compound, space group, functional, result
Co₂Ni₂Pt, "C2/m, monoclinic", r2SCAN meta-GGA, nearest neighbours (Co–Co) 2.45 Å; nearest neighbours (Ni–Ni) 2.47 Å; nearest neighbours (Ni–Pt) 2.54 Å
K₄Tb₃ErS₈, "R3̄m, rhombohedral", r2SCAN+rVV10, nearest neighbours (Er–S) 2.74 Å; nearest neighbours (Tb–S) 2.76 Å; nearest neighbours (K–S) 3.16 Å
LaMnAs₂, "I4/mmm, tetragonal", r2SCAN meta-GGA, nearest neighbours (Mn–As) 2.57 Å; nearest neighbours (As–As) 2.92 Å; nearest neighbours (La–As) 3.03 Å
KThCu₂P₂, "P3̄m1, trigonal", r2SCAN meta-GGA, nearest neighbours (Cu–P) 2.32 Å; nearest neighbours (Th–Cu) 3.03 Å; nearest neighbours (K–P) 3.44 Å
Ce₃MnBi₅, "P6₃/mcm, hexagonal", r2SCAN+rVV10, nearest neighbours (Mn–Bi) 2.95 Å; nearest neighbours (Bi–Bi) 3.22 Å; nearest neighbours (Ce–Bi) 3.23 Å
Rb3Na2LiI6, C2/m, r2SCAN+rVV10, nearest neighbours (Li–I) 3.11 Å; nearest neighbours (Na–I) 3.22 Å; nearest neighbours (Rb–I) 3.57 Å
Ti3Pd2In2, R-3m, r2SCAN meta-GGA, nearest neighbours (Ti–Pd) 2.64 Å; nearest neighbours (Pd–In) 2.73 Å; nearest neighbours (Ti–Ti) 2.80 Å
C5H8BF3N2, P21/m, r2SCAN+rVV10, nearest neighbours (C–H) 1.08 Å; nearest neighbours (C–N) 1.35 Å; nearest neighbours (B–F) 1.40 Å
CsRh(SeO₄)₂, "P3̄, trigonal", r2SCAN meta-GGA, nearest neighbours (Se–O) 1.62 Å; nearest neighbours (Rh–O) 2.02 Å; nearest neighbours (Cs–O) 3.12 Å
SrPt₂InSn, "P2₁/m, monoclinic", r2SCAN meta-GGA, nearest neighbours (Pt–Sn) 2.63 Å; nearest neighbours (Pt–In) 2.73 Å; nearest neighbours (Sr–Pt) 3.12 Å
CuGaAl, "F4̄3m, cubic", r2SCAN meta-GGA, nearest neighbours (Cu–Al) 2.48 Å; nearest neighbours (Cu–Ga) 2.48 Å
Ni₂CuAl, "P4/mmm, tetragonal", r2SCAN meta-GGA, nearest neighbours (Ni–Al) 2.48 Å; nearest neighbours (Ni–Cu) 2.48 Å
MgPtCu2, I-4m2, r2SCAN meta-GGA, nearest neighbours (Mg–Cu) 2.68 Å; nearest neighbours (Mg–Pt) 2.68 Å; nearest neighbours (Pt–Cu) 2.68 Å
K₃RuCl₂F₆, "P3̄m1, trigonal", r2SCAN meta-GGA, nearest neighbours (Ru–F) 1.87 Å; nearest neighbours (K–F) 2.95 Å; nearest neighbours (K–Cl) 3.10 Å
Ba₂CeBiO₆, "R3̄, rhombohedral", r2SCAN meta-GGA, nearest neighbours (Bi–O) 2.23 Å; nearest neighbours (Ce–O) 2.23 Å; nearest neighbours (Ba–O) 2.72 Å
Ni14RhPt, Amm2, r2SCAN meta-GGA, nearest neighbours (Ni–Ni) 2.45 Å; nearest neighbours (Ni–Pt) 2.50 Å; nearest neighbours (Ni–Rh) 2.50 Å
Sc₂CuAg, "P4/mmm, tetragonal", r2SCAN meta-GGA, nearest neighbours (Sc–Cu) 2.81 Å; nearest neighbours (Sc–Ag) 2.95 Å
CaZnTi₂O₆, "C2/c, monoclinic", r2SCAN meta-GGA, nearest neighbours (Ti–O) 1.79 Å; nearest neighbours (Zn–O) 1.92 Å; nearest neighbours (Ca–O) 2.39 Å
NaZnAsO₄·2H₂O, "P1̄, triclinic", r2SCAN meta-GGA, nearest neighbours (H–O) 0.97 Å; nearest neighbours (As–O) 1.67 Å; nearest neighbours (Zn–O) 1.93 Å; nearest neighbours (Na–O) 2.28 Å
Sc₃Pt₄Si₄, "Immm, orthorhombic", r2SCAN meta-GGA, nearest neighbours (Pt–Si) 2.37 Å; nearest neighbours (Sc–Si) 2.82 Å
TbNiGa₄, "Cmcm, orthorhombic", r2SCAN meta-GGA, nearest neighbours (Ni–Ga) 2.31 Å; nearest neighbours (Ga–Ga) 2.58 Å; nearest neighbours (Tb–Ga) 2.89 Å
KTlSn2F6, C2/c, r2SCAN meta-GGA, nearest neighbours (Sn–F) 2.04 Å; nearest neighbours (Tl–F) 2.53 Å; nearest neighbours (K–F) 2.71 Å
Y2CuGe2, C2/m, r2SCAN meta-GGA, nearest neighbours (Cu–Ge) 2.45 Å; nearest neighbours (Y–Ge) 2.94 Å
PuNiAs, P63/mmc, r2SCAN meta-GGA, nearest neighbours (Ni–As) 2.36 Å; nearest neighbours (Pu–Ni) 3.06 Å